Calculated properties

Compound & Symmetry & System & Method & Remark & Distance from the Mg atom to its nearest neighbour, Se (charge +2) [Å] \\
\hline
α-GeSe & Pnma & interstitial Mg & r2SCAN+rVV10 & this charge state isn't settled & 2.52 \\